According to r2SCAN meta-GGA, Cs₂PbZn₂S₄ in C2/m has a transverse sound velocity vt of the polycrystalline aggregate of 1.924 km s⁻¹ and a Debye temperature from elastic wave velocities of 209.8 K.

At the DFT (PBEsol) level, LiTiNO in Pmmn shows a transverse sound velocity vt of the polycrystalline aggregate of 5.303 km s⁻¹ and a Debye temperature from elastic wave velocities of 840.1 K.